Relaxed structures from a DFT study of interstitial P in Ga7AlAs8 (F-43m)

They can include metastable forms and reference structures, such as a clean host or a free molecule. Learned potentials proposed many of the starting structures, and made any amorphous part.

A periodic cell (Al4As32Ga28P, charge -3), relaxed in r2SCAN with forces of up to 0.10 eV/Å left:
65
Lattice="0 11.3396 0 -11.3396 0 0 0 0 11.3396" pbc="T T T"
Ga -11.337 0.006 -0.001
Al -5.681 0.002 0.005
Ga -8.487 2.829 -0.001
Al -0.026 5.671 0.026
Ga -2.821 8.48 0.017
As -4.25 4.245 1.198
As -7.061 1.439 1.433
As -1.425 1.399 1.425
As -9.934 4.24 1.354
As -7.095 7.077 1.428
As -9.924 9.913 1.414
As -4.254 9.907 1.352
As -1.478 7.021 1.479
Ga -8.502 0.006 2.82
Ga -11.261 2.807 2.821
Ga -8.625 5.678 2.821
Ga -0.015 8.479 2.821
Ga -5.675 8.57 2.826
Ga -2.814 11.199 2.816
Ga -5.584 2.916 2.883
Ga -2.953 5.537 2.952
As -4.189 1.193 4.19
As -1.198 4.245 4.247
As -7.306 4.298 4.217
As -7.114 9.941 4.245
As -9.92 1.367 4.258
P -4.332 4.203 4.335
As -9.924 7.149 4.255
As -4.27 7.266 4.272
As -1.348 9.906 4.255
Ga -2.881 2.916 5.586
Al -5.611 5.601 5.615
Ga -5.65 11.311 5.648
Al -0.005 0.003 5.682
Ga -8.559 2.845 5.652
Ga -11.265 5.685 5.678
Ga -8.479 8.508 5.667
Ga -2.825 8.571 5.676
As -1.433 1.44 7.063
As -7.056 1.451 7.06
As -9.912 4.257 7.12
As -7.06 7.067 7.061
As -1.426 7.077 7.094
As -9.91 9.923 7.082
As -4.248 9.941 7.112
As -4.216 4.296 7.31
Ga -8.477 0.017 8.477
Ga -2.822 0.004 8.501
Ga -11.336 2.83 8.485
Ga -8.503 5.686 8.502
Ga -5.667 8.508 8.479
Ga 0.001 8.499 8.497
Ga -5.652 2.845 8.565
Ga -2.819 5.679 8.626
As -9.909 1.418 9.91
As -4.255 1.365 9.921
As -1.351 4.238 9.932
As -7.124 4.257 9.915
As -9.938 7.078 9.938
As -4.255 7.149 9.926
As -7.081 9.924 9.909
As -1.415 9.915 9.927
Ga -2.82 2.809 11.261
Ga -5.68 5.685 11.265
Ga -8.496 8.498 11.336

A periodic cell (Al4As32Ga28P, charge -1), relaxed in r2SCAN with forces of up to 0.27 eV/Å left:
65
Lattice="0 11.3396 0 -11.3396 0 0 0 0 11.3396" pbc="T T T"
Al -5.692 11.274 0.006
As -4.239 4.137 1.333
As -7.099 1.368 1.413
As -1.423 1.382 1.389
As -9.924 4.209 1.398
As -7.142 7.067 1.364
As -1.368 7.075 1.387
As -9.915 9.903 1.385
As -4.234 9.87 1.419
Ga -2.68 5.525 2.704
Ga -11.338 2.796 2.815
Ga -5.689 2.817 2.828
Ga -8.496 5.611 2.824
Ga -5.647 8.426 2.802
Ga -11.29 8.48 2.817
Ga -8.555 11.333 2.84
Ga -2.832 11.314 2.829
P -4.696 6.213 3.406
As -9.966 1.388 4.243
As -4.258 1.382 4.243
As -9.904 7.053 4.239
As -7.125 9.911 4.189
As -1.33 9.947 4.214
As -7.147 4.172 4.287
As -1.373 4.2 4.256
As -4.662 7.924 5.102
Al -5.628 5.67 5.563
Ga -8.55 2.77 5.652
Ga -2.833 2.796 5.658
Ga -11.289 5.626 5.661
Ga -8.476 8.469 5.665
Al -11.316 11.323 5.683
Ga -5.671 11.277 5.652
Ga -2.574 8.634 5.802
As -4.239 4.258 7.03
As -7.099 1.379 7.058
As -1.418 1.382 7.089
As -9.922 4.197 7.095
As -7.133 6.985 7.093
As -1.332 7.039 7.116
As -9.903 9.891 7.079
As -4.221 9.972 7.164
Ga -5.681 2.834 8.447
Ga -0.008 2.805 8.497
Ga -8.551 5.65 8.515
Ga -2.836 5.648 8.484
Ga -11.31 8.488 8.513
Ga -5.683 8.451 8.457
Ga -8.492 11.308 8.502
Ga -2.84 0.027 8.566
As -9.925 1.383 9.91
As -4.306 1.385 9.911
As -7.103 4.223 9.902
As -1.429 4.213 9.909
As -9.966 7.044 9.924
As -4.26 7.05 9.907
As -7.097 9.865 9.909
As -1.416 9.899 9.92
Ga -2.853 2.744 11.272
Ga -8.495 2.789 11.329
Ga -5.675 5.625 11.337
Al -0.006 5.618 11.327
Ga -8.55 8.45 11.298
Ga -2.831 8.462 11.32
Ga -11.338 11.306 11.332

A periodic cell (Al4As32Ga28P, charge +1), relaxed in r2SCAN with forces of up to 0.12 eV/Å left:
65
Lattice="0 11.3396 0 -11.3396 0 0 0 0 11.3396" pbc="T T T"
Ga -0.065 0.892 0.059
P -0.615 10.149 0.606
As -7.081 1.419 1.377
As -9.883 4.299 1.415
As -4.342 4.327 1.433
As -1.427 7.027 1.422
As -7.063 7.113 1.425
As -4.223 9.92 1.371
As -9.84 9.658 1.451
As -1.587 1.868 1.583
Ga -2.739 11.332 2.733
Ga -8.53 0.033 2.778
Ga -5.663 2.805 2.835
Ga -8.454 5.677 2.841
Ga -5.641 8.545 2.828
Ga -2.857 5.669 2.853
Ga -11.329 8.354 2.928
Ga -11.288 3.03 2.955
As -9.938 1.428 4.227
As -4.22 1.382 4.216
As -7.06 4.237 4.243
As -1.378 9.919 4.221
As -7.094 9.953 4.217
As -1.433 4.331 4.339
As -9.879 7.019 4.314
As -4.256 7.113 4.255
Ga -8.491 2.827 5.64
Ga -8.469 8.505 5.642
Ga -2.831 8.545 5.643
Ga -5.662 0.02 5.662
Ga -2.835 2.805 5.655
Al -5.653 5.665 5.651
Ga 0 5.688 5.729
Al -11.328 11.334 5.652
As -7.058 7.096 7.05
As -7.087 1.425 7.088
As -1.379 1.421 7.077
As -4.242 4.236 7.055
As -9.89 4.262 7.054
As -1.427 7.115 7.065
As -9.901 9.916 7.052
As -4.22 9.951 7.097
Ga 0 2.91 8.441
Ga -11.238 8.413 8.43
Ga -2.78 0.037 8.527
Ga -5.638 2.83 8.49
Ga -8.455 5.659 8.454
Ga -2.845 5.677 8.452
Ga -5.654 8.505 8.464
Ga -8.485 11.293 8.477
As -9.815 1.564 9.815
As -1.452 9.658 9.832
As -4.229 1.428 9.937
As -7.053 4.263 9.889
As -1.417 4.298 9.879
As -9.889 7.015 9.89
As -4.319 7.021 9.872
As -7.061 9.92 9.897
Ga -8.431 8.415 11.241
Ga -8.442 2.912 11.338
Ga -2.957 3.031 11.285
Al -11.338 5.66 11.334
Ga -5.726 5.688 11.337
Ga -2.93 8.357 11.317
Al -5.658 11.334 11.323

A periodic cell (Al4As32Ga28P, charge -2, atomic moments summing to 0.6 μB), relaxed in r2SCAN with forces of up to 0.10 eV/Å left:
65
Lattice="0 11.3396 0 -11.3396 0 0 0 0 11.3396" pbc="T T T"
Al -0.028 5.68 0.031
Ga -2.823 8.472 0.009
As -4.25 4.246 1.264
As -4.25 9.916 1.344
As -7.08 1.422 1.425
As -1.42 1.408 1.419
As -9.935 4.242 1.36
As -7.086 7.084 1.411
As -9.93 9.91 1.413
As -1.481 7.029 1.48
Ga -8.52 0.002 2.826
Ga -11.286 2.822 2.824
Ga -8.585 5.673 2.793
Ga -0.007 8.468 2.822
Ga -5.683 8.586 2.807
Ga -2.799 11.208 2.803
Ga -5.591 2.834 2.863
Ga -2.981 5.607 2.972
As -4.204 1.188 4.205
As -7.235 4.304 4.215
As -9.919 7.108 4.247
As -7.127 9.932 4.241
As -1.339 9.914 4.25
As -9.916 1.396 4.255
As -1.278 4.248 4.252
As -4.279 7.321 4.28
P -4.373 4.245 4.368
Ga -8.52 2.842 5.649
Ga -2.871 2.835 5.599
Al -5.621 5.681 5.63
Al -11.329 0.011 5.677
Ga -11.285 5.671 5.683
Ga -8.499 8.5 5.666
Ga -2.803 8.586 5.683
Ga -5.661 11.276 5.662
As -7.054 1.433 7.056
As -1.423 1.423 7.079
As -9.901 4.251 7.107
As -7.079 7.087 7.08
As -1.412 7.083 7.089
As -9.912 9.924 7.082
As -4.239 9.931 7.125
As -4.214 4.303 7.246
Ga -8.476 0.007 8.478
Ga -2.825 0.002 8.518
Ga -11.324 2.827 8.491
Ga -5.65 2.841 8.527
Ga -8.508 5.685 8.507
Ga -11.333 8.501 8.5
Ga -5.664 8.502 8.498
Ga -2.791 5.671 8.593
As -9.908 1.406 9.909
As -4.255 1.392 9.917
As -1.351 4.242 9.936
As -7.112 4.251 9.903
As -9.939 7.08 9.941
As -4.246 7.112 9.92
As -7.08 9.924 9.913
As -1.414 9.909 9.928
Al -5.676 0.011 11.332
Ga 0 0.001 11.338
Ga -8.493 2.828 11.329
Ga -2.821 2.821 11.278
Ga -5.683 5.672 11.279
Ga -8.499 8.502 11.334

A periodic cell (Al4As32Ga28P, atomic moments summing to 0.5 μB), relaxed in r2SCAN with forces of up to 0.27 eV/Å left:
65
Lattice="0 11.3396 0 -11.3396 0 0 0 0 11.3396" pbc="T T T"
As -4.229 4.149 1.331
As -7.156 7.049 1.331
As -7.097 1.368 1.4
As -1.423 1.376 1.396
As -9.927 4.206 1.395
As -1.384 7.063 1.392
As -9.922 9.895 1.392
As -4.235 9.873 1.409
Ga -2.694 5.51 2.727
Ga -5.755 8.486 2.731
Ga -11.337 2.79 2.813
Ga -5.675 2.796 2.801
Ga -8.505 5.616 2.813
Ga -11.31 8.472 2.819
Ga -8.551 11.334 2.823
Ga -2.835 11.309 2.831
P -4.711 6.287 3.469
As -9.957 1.379 4.24
As -4.254 1.385 4.238
As -7.148 4.148 4.245
As -9.902 7.053 4.234
As -7.127 9.927 4.21
As -1.357 9.926 4.222
As -1.373 4.196 4.265
As -4.688 7.92 5.093
Al -5.706 5.589 5.615
Ga -8.537 2.759 5.659
Ga -2.825 2.785 5.66
Ga -11.285 5.627 5.658
Ga -8.49 8.473 5.66
Al -11.323 11.314 5.676
Ga -5.655 11.294 5.661
Ga -2.579 8.623 5.853
As -4.235 4.241 7.037
As -7.087 1.375 7.064
As -1.405 1.385 7.087
As -9.906 4.203 7.085
As -7.109 7.024 7.094
As -1.33 7.022 7.126
As -9.905 9.893 7.078
As -4.203 9.995 7.178
Ga -11.336 2.81 8.492
Ga -5.671 2.822 8.458
Ga -8.52 5.637 8.511
Ga -2.832 5.637 8.492
Ga -11.305 8.487 8.512
Ga -5.665 8.484 8.479
Ga -8.495 11.312 8.498
Ga -2.816 0.044 8.577
As -9.925 1.384 9.908
As -4.293 1.391 9.919
As -7.091 4.212 9.901
As -1.421 4.21 9.906
As -9.95 7.042 9.914
As -4.254 7.052 9.902
As -7.095 9.881 9.907
As -1.409 9.895 9.922
Ga -8.499 2.791 11.323
Ga -2.837 2.751 11.277
Ga -5.665 5.62 11.318
Al -0.004 5.618 11.322
Ga -8.553 8.47 11.283
Ga -2.829 8.459 11.319
Ga -11.336 11.307 11.333
Al -5.684 11.283 11.337

A periodic cell (Al4As32Ga28P, charge +1), relaxed in r2SCAN:
65
Lattice="0 11.3396 0 -11.3396 0 0 0 0 11.3396" pbc="T T T"
Al -5.725 11.28 0.04
Al -0.124 5.542 0.125
As -1.432 1.342 1.431
As -7.105 1.4 1.426
As -9.858 4.239 1.431
As -4.33 4.224 1.434
As -7.079 7.095 1.406
As -1.423 7.157 1.424
As -9.91 9.925 1.405
As -4.264 9.905 1.428
P -2.133 3.55 2.139
Ga -8.466 5.676 2.836
Ga -11.327 8.541 2.837
Ga -5.691 8.514 2.844
Ga -8.491 11.31 2.844
Ga -11.121 2.774 2.887
Ga -5.715 2.795 2.87
Ga -2.883 5.893 2.881
Ga -2.867 11.297 2.869
As -9.892 7.112 4.22
As -4.264 1.401 4.264
As -7.104 4.239 4.268
As -1.437 4.223 4.333
As -7.092 9.912 4.271
As -1.427 9.903 4.266
As -9.881 1.311 4.352
As -4.35 7.123 4.351
Ga -8.495 2.821 5.694
Ga -2.873 2.792 5.719
Al -5.724 5.625 5.725
Ga -11.272 5.737 5.682
Ga -8.505 8.5 5.689
Ga -2.845 8.513 5.694
Ga -5.675 11.334 5.674
Al -0.04 11.28 5.726
As -7.093 1.399 7.094
As -1.424 1.399 7.107
As -4.267 4.24 7.107
As -9.915 4.262 7.079
As -7.121 7.072 7.121
As -1.407 7.091 7.08
As -9.932 9.885 7.123
As -4.271 9.912 7.092
Ga -11.329 2.832 8.472
Ga -5.694 2.821 8.497
Ga -2.836 5.676 8.472
Ga -11.324 8.452 8.55
Ga -5.689 8.5 8.505
Ga -8.504 11.319 8.506
Ga -2.844 11.309 8.492
Ga -8.551 5.681 8.55
As -4.351 1.312 9.882
As -9.893 1.445 9.895
As -1.431 4.236 9.861
As -7.081 4.262 9.914
As -4.221 7.113 9.896
As -7.122 9.883 9.933
As -1.402 9.925 9.91
As -10.022 6.982 10.022
Ga -2.888 2.773 11.127
Ga -8.47 2.832 11.331
Ga -5.684 5.736 11.273
Ga -8.551 8.453 11.323
Ga -2.836 8.542 11.328
Ga -11.27 11.321 11.272

A periodic cell (Al4As32Ga28P, charge +1), relaxed in r2SCAN with forces of up to 0.11 eV/Å left:
65
Lattice="0 11.3396 0 -11.3396 0 0 0 0 11.3396" pbc="T T T"
Ga -8.583 3.704 0.032
P -9.126 1.629 0.612
As -1.414 1.382 1.364
As -4.259 4.228 1.38
As -7.059 7.106 1.409
As -1.515 7.129 1.421
As -9.943 9.832 1.419
As -4.25 9.924 1.421
As -7.015 1.121 1.463
As -10.105 4.664 1.585
Ga -11.258 2.785 2.726
Ga -2.826 0.003 2.825
Ga -5.701 2.83 2.776
Ga -2.836 5.62 2.833
Ga -5.633 8.488 2.84
Ga -0.037 8.467 2.841
Ga -8.461 5.826 2.942
Ga -8.507 11.161 2.93
As -9.898 1.383 4.223
As -4.27 1.414 4.219
As -7.104 4.236 4.216
As -1.39 4.19 4.203
As -4.245 7.04 4.242
As -1.425 9.92 4.245
As -9.951 7.127 4.326
As -7.052 9.832 4.313
Al -0.009 0.006 5.645
Ga -8.504 2.812 5.642
Al -5.669 5.628 5.639
Ga -2.834 8.477 5.641
Ga -2.83 2.828 5.652
Ga -0.018 5.611 5.652
Ga -8.522 8.5 5.71
Ga -5.654 11.32 5.651
As -7.074 7.07 7.03
As -7.087 1.392 7.057
As -1.393 1.42 7.09
As -9.898 4.233 7.077
As -4.259 4.229 7.075
As -1.424 7.045 7.054
As -9.944 9.921 7.057
As -4.24 9.905 7.053
Ga -8.516 5.733 8.433
Ga -5.639 8.449 8.443
Ga -0.016 8.485 8.45
Ga -8.426 11.221 8.428
Ga -11.294 2.836 8.524
Ga -5.655 2.768 8.47
Ga -2.824 5.631 8.484
Ga -2.832 11.323 8.462
As -9.979 1.116 9.842
As -6.987 4.384 9.802
As -4.25 1.382 9.899
As -1.4 4.237 9.927
As -9.939 7.099 9.884
As -4.229 7.072 9.887
As -7.06 9.826 9.873
As -1.499 9.828 9.861
Al -5.623 11.222 11.245
Ga -2.839 2.808 11.309
Ga -5.615 5.721 11.336
Al -0.123 5.816 11.296
Ga -8.509 8.473 11.321
Ga -2.901 8.5 11.336
Ga -0.119 11.15 11.322

A periodic cell (Al4As32Ga28P, charge +1), relaxed in r2SCAN with forces of up to 0.14 eV/Å left:
65
Lattice="0 11.3396 0 -11.3396 0 0 0 0 11.3396" pbc="T T T"
Ga -8.515 2.841 0.027
Ga -2.921 2.834 0.017
Al -0.036 5.719 0.025
Ga -8.535 8.454 0.013
Ga -2.84 8.524 0.029
Al -5.65 11.326 0.03
Ga -0.05 11.325 0.027
Ga -5.664 5.718 0.054
As -7.068 1.423 1.401
As -1.53 1.402 1.374
As -9.94 4.296 1.39
As -4.238 4.298 1.439
As -7.079 7.14 1.444
As -9.971 9.843 1.38
As -1.429 7.122 1.462
As -4.24 9.938 1.464
Ga -0.137 2.889 2.656
Ga -8.489 11.235 2.672
Ga -5.625 2.842 2.779
Ga -8.53 5.743 2.777
Ga -2.835 5.707 2.878
Ga -5.662 8.539 2.881
Ga -0.032 8.526 2.906
Ga -2.839 11.337 2.905
As -10.119 1.265 3.834
As -7.004 4.368 4.117
As -4.272 1.458 4.277
As -1.418 4.244 4.259
As -9.915 7.089 4.282
As -4.277 7.093 4.3
As -7.126 9.953 4.266
As -1.376 9.99 4.339
Ga -8.591 2.789 4.788
Al -11.233 0.131 5.741
Ga -5.724 0.061 5.667
Ga -2.839 2.851 5.699
Ga -11.317 5.641 5.671
Al -5.677 5.682 5.74
Ga -8.513 8.518 5.7
Ga -2.835 8.534 5.676
P -9.132 2.216 6.852
As -1.419 1.466 7.129
As -4.246 4.272 7.119
As -7.096 7.106 7.115
As -1.408 7.081 7.084
As -9.89 9.949 7.129
As -4.299 9.955 7.083
As -7.033 1.373 7.402
As -10.006 4.312 7.403
Ga -2.841 0.004 8.492
Ga -2.84 5.708 8.528
Ga -5.663 8.51 8.526
Ga -0.012 8.529 8.495
Ga -5.604 2.918 8.629
Ga -8.45 5.743 8.621
Ga -0.153 2.85 8.71
Ga -8.505 11.228 8.704
As -4.252 1.394 9.938
As -9.963 7.112 9.933
As -1.441 9.926 9.921
As -9.959 1.409 10.006
As -7.074 4.287 10.003
As -1.523 4.314 10.034
As -4.253 7.108 9.951
As -7.053 9.843 10.027

A periodic cell (Al4As32Ga28P, charge +1), relaxed in r2SCAN with forces of up to 0.18 eV/Å left:
65
Lattice="0 11.3396 0 -11.3396 0 0 0 0 11.3396" pbc="T T T"
Ga -0.067 11.3 0.055
As -1.563 6.993 1.291
As -1.449 1.435 1.425
As -7.008 1.48 1.368
As -9.91 4.238 1.392
As -4.251 4.23 1.387
As -7.005 7.067 1.374
As -9.752 9.914 1.433
As -4.296 9.931 1.361
Ga -8.372 5.583 2.718
Ga -8.362 0.103 2.811
Ga -3.078 0.177 2.755
Ga -11.326 2.835 2.825
Ga -5.682 2.897 2.835
Ga -2.899 5.626 2.842
Ga -5.65 8.511 2.83
Ga -0.858 8.641 2.779
P -10.172 9.025 3.604
As -9.899 1.405 4.211
As -1.393 4.274 4.221
As -4.33 1.53 4.283
As -7.084 4.243 4.264
As -9.553 6.947 4.342
As -4.281 7.065 4.254
As -7.023 9.939 4.259
As -1.853 10.148 4.3
Al -11.281 11.184 5.496
Ga -11.313 5.701 5.628
Ga -5.654 0.021 5.693
Ga -8.511 2.817 5.664
Ga -2.765 2.826 5.669
Al -5.639 5.625 5.681
Ga -2.956 8.493 5.73
Ga -8.279 8.475 5.803
As -1.316 1.351 6.999
As -1.39 7.127 7.038
As -9.888 9.871 7.045
As -7.103 1.417 7.101
As -4.202 4.223 7.074
As -9.911 4.252 7.078
As -6.96 7.031 7.182
As -4.283 9.944 7.151
Ga -2.791 5.671 8.449
Ga -2.776 0.031 8.463
Ga -5.647 2.829 8.487
Ga 0.001 2.79 8.486
Ga -8.488 5.65 8.502
Ga -11.308 8.508 8.493
Ga -8.535 11.326 8.489
Ga -5.655 8.515 8.566
As -4.221 1.409 9.886
As -7.077 4.229 9.905
As -1.394 4.254 9.887
As -9.91 7.072 9.907
As -4.231 7.065 9.873
As -7.107 9.938 9.914
As -1.411 9.905 9.908
As -9.934 1.364 9.96
Al -5.671 0.015 11.284
Ga -8.497 2.821 11.312
Ga -2.821 2.841 11.291
Al -11.3 5.648 11.307
Ga -5.626 5.643 11.286
Ga -8.436 8.432 11.297
Ga -2.898 8.514 11.265

A periodic cell (Al8As64Ga56P, charge -1), relaxed in r2SCAN with forces of up to 0.11 eV/Å left:
129
Lattice="-11.3396 0 11.3396 0 11.3396 11.3396 -11.3396 11.3396 0" pbc="T T T"
As -1.421 1.406 1.417
As -4.247 4.248 1.412
As -7.071 7.086 1.404
As -9.901 9.924 1.409
Ga -8.476 5.654 2.823
Ga -11.29 8.499 2.833
Ga -14.167 11.323 2.849
As -9.875 7.084 4.25
As -7.075 9.93 4.25
As -12.661 9.967 4.237
As -9.93 12.751 4.248
As -4.246 1.402 4.26
As -7.067 4.241 4.253
As -1.414 4.246 4.253
As -4.248 7.084 4.253
Ga -8.492 2.823 5.668
Ga -11.284 5.668 5.667
Al -5.659 5.664 5.672
Ga -8.479 8.512 5.681
Al -11.299 11.359 5.684
Ga -14.167 14.165 5.675
Ga -8.535 14.162 5.657
Ga -13.923 8.682 5.845
As -7.077 1.399 7.075
As -9.899 4.241 7.094
As -4.247 4.247 7.089
As -12.665 7.073 7.126
As -7.069 7.082 7.094
As -1.415 7.081 7.09
As -9.891 9.934 7.099
As -4.25 9.924 7.09
As -12.738 12.759 7.096
As -7.086 12.768 7.079
As -9.928 15.585 7.094
As -15.537 10.026 7.198
Ga -11.337 2.831 8.506
Ga -5.678 2.832 8.498
Ga -8.495 5.67 8.513
Ga -11.295 8.515 8.525
Ga -5.659 8.503 8.52
Ga -8.473 11.347 8.517
Ga -11.329 14.178 8.506
Ga -14.168 17.001 8.514
Ga -8.538 17.032 8.512
Ga -14.149 11.407 8.575
As -9.916 1.413 9.92
As -12.759 4.253 9.913
As -7.082 4.253 9.928
As -15.584 7.094 9.906
As -9.927 7.078 9.923
As -4.249 7.073 9.937
As -18.412 9.91 9.907
As -12.736 9.929 9.928
As -7.082 9.915 9.938
As -1.415 9.919 9.924
As -15.615 12.757 9.928
As -9.912 12.756 9.923
As -4.265 12.765 9.913
As -12.745 15.583 9.925
As -7.09 15.602 9.905
As -9.938 18.43 9.936
Al -11.343 5.662 11.336
Ga -14.166 8.504 11.331
Ga -8.535 8.496 11.325
Ga -22.674 11.338 11.338
Al -17.016 11.329 11.34
Ga -11.323 11.335 11.345
Ga -14.161 14.117 11.289
Ga -19.842 14.171 11.343
Ga -8.474 14.165 11.33
Al -11.318 16.999 11.334
Ga -14.161 19.827 11.345
Al -5.658 11.325 11.352
Ga -17.003 16.997 11.372
As -7.14 7.102 12.722
As -15.549 15.495 12.672
As -9.897 15.583 12.744
As -12.693 18.433 12.737
As -9.928 4.249 12.751
As -12.754 7.084 12.752
As -15.583 9.922 12.752
As -9.924 9.927 12.756
As -4.228 9.899 12.767
As -7.087 12.739 12.761
As -18.418 12.756 12.757
As -12.739 12.753 12.75
Ga -14.017 16.88 14.05
Ga -11.34 2.829 14.165
Ga -14.168 5.666 14.172
Ga -16.999 8.505 14.17
Ga -11.336 8.502 14.173
Ga -19.838 11.35 14.172
Ga -14.168 11.345 14.171
Ga -8.541 11.359 14.194
Ga -17.016 14.204 14.174
Ga -11.315 14.171 14.167
Ga -5.659 14.156 14.169
Ga -19.843 16.994 14.173
Ga -16.993 19.809 14.154
P -16.008 17.617 14.772
As -9.923 7.083 15.588
As -12.756 9.923 15.59
As -7.135 9.939 15.551
As -15.587 12.77 15.581
As -9.94 12.769 15.6
As -18.472 15.566 15.626
As -12.694 15.574 15.603
As -15.991 19.294 16.424
Al -16.959 17.047 16.905
Ga -14.168 8.504 17.011
Al -11.341 11.336 17.012
Ga -16.998 11.354 17.008
Ga -14.164 14.182 17
Ga -22.671 17.006 17.009
Ga -19.834 19.837 17.015
Ga -17 22.634 17.003
As -9.921 9.921 18.422
As -12.754 12.757 18.424
As -15.575 15.633 18.376
As -18.454 18.365 18.424
Ga -11.335 8.509 19.842
Ga -14.172 11.346 19.849
Ga -16.997 14.209 19.809
Ga -14.168 17.017 19.826
Ga -17.009 19.829 19.796
Ga -19.839 22.67 19.841
Ga -14.17 14.167 22.669
Ga -16.996 17.005 22.659
Ga -19.833 19.845 22.664

A periodic cell (Al8As64Ga56P, charge +1), relaxed in r2SCAN:
129
Lattice="-11.3396 0 11.3396 0 11.3396 11.3396 -11.3396 11.3396 0" pbc="T T T"
As -7.087 7.075 1.438
As -4.329 4.345 1.452
As -9.841 9.641 1.459
As -1.594 1.86 1.6
Ga -5.668 2.822 2.845
As -4.223 1.396 4.223
As -12.718 9.917 4.223
As -7.129 9.938 4.232
As -9.957 12.776 4.239
As -7.077 4.235 4.264
As -1.45 4.346 4.331
As -9.892 7.001 4.327
As -4.28 7.123 4.28
Ga -5.658 0.018 5.66
Ga -2.844 2.822 5.668
Al -5.674 5.668 5.675
Ga -8.51 8.508 5.679
Al -11.344 11.339 5.668
Ga -5.678 11.335 5.678
As -7.097 1.408 7.098
As -4.264 4.235 7.078
As -9.905 4.275 7.081
As -12.759 7.114 7.067
As -7.079 7.102 7.079
As -1.436 7.075 7.088
As -15.587 9.931 7.07
As -9.921 9.934 7.083
As -4.234 9.937 7.127
As -12.758 12.753 7.08
As -7.087 12.757 7.089
As -9.917 15.572 7.071
Ga -11.369 2.931 8.466
Ga -14.191 5.717 8.477
Ga -8.504 5.703 8.505
Ga -11.342 8.521 8.497
Ga -5.679 8.507 8.509
Ga -14.174 11.339 8.499
Ga -8.504 11.341 8.506
Ga -17.011 14.166 8.507
Ga -11.338 14.163 8.497
Ga -14.183 16.97 8.5
As -9.834 1.59 9.837
As -1.46 9.637 9.837
As -12.767 4.334 9.909
As -7.08 4.275 9.906
As -4.327 7.001 9.892
As -15.606 7.104 9.921
As -9.918 7.118 9.919
As -18.412 9.914 9.917
As -12.76 9.928 9.922
As -7.081 9.933 9.922
As -15.597 12.749 9.918
As -9.921 12.755 9.923
As -12.762 15.566 9.917
As -7.068 15.571 9.919
As -9.904 18.336 9.905
As -4.234 12.775 9.958
Ga -14.291 3.036 11.306
Al -11.342 5.727 11.343
Ga -14.184 8.518 11.339
Ga -8.496 8.521 11.343
Al -17.008 11.34 11.339
Ga -11.34 11.34 11.34
Al -5.667 11.339 11.345
Ga -14.182 14.159 11.34
Ga -8.495 14.163 11.339
Al -11.345 16.957 11.346
Ga -14.273 19.677 11.338
Ga -11.413 0.891 11.422
Ga -8.463 2.932 11.37
Ga -17.035 16.98 11.363
P -11.945 21.476 11.939
As -4.222 9.916 12.718
As -18.442 12.761 12.735
As -9.907 4.335 12.768
As -12.768 7.114 12.768
As -7.065 7.115 12.76
As -15.599 9.932 12.761
As -9.922 9.928 12.761
As -12.758 12.752 12.76
As -7.079 12.753 12.759
As -15.612 15.558 12.765
As -9.916 15.565 12.763
As -12.771 18.343 12.772
Ga -19.895 11.374 14.134
Ga -14.105 22.67 14.105
Ga -14.194 5.724 14.196
Ga -8.475 5.718 14.192
Ga -17.021 8.525 14.177
Ga -11.338 8.518 14.185
Ga -14.178 11.342 14.18
Ga -8.497 11.339 14.175
Ga -17.029 14.158 14.19
Ga -11.339 14.16 14.183
Ga -14.193 16.954 14.194
Ga -8.499 16.97 14.184
Ga -16.978 19.866 14.171
Ga -11.302 3.038 14.295
Ga -11.338 19.678 14.275
As -9.919 7.105 15.607
As -12.76 9.931 15.601
As -7.068 9.932 15.588
As -15.601 12.747 15.603
As -9.917 12.748 15.598
As -18.424 15.603 15.594
As -12.764 15.558 15.613
As -15.582 18.425 15.583
Ga -14.175 8.524 17.022
Al -11.337 11.34 17.01
Ga -19.834 14.166 16.992
Ga -14.188 14.158 17.031
Ga -8.506 14.167 17.012
Ga -22.666 17.042 17.044
Al -17 17.017 17.002
Ga -11.363 16.98 17.036
Ga -19.816 19.848 17.001
Ga -14.17 19.866 16.979
As -9.915 9.915 18.414
As -12.734 12.76 18.445
As -15.592 15.603 18.425
As -18.42 18.418 18.421
Ga -16.989 14.165 19.836
Ga -19.815 16.959 19.817
Ga -22.588 19.732 19.774
Ga -17 19.848 19.818
Ga -19.841 22.636 19.843
Ga -14.134 11.371 19.894
Ga -19.774 19.733 22.592
Ga -17.043 17.041 22.668
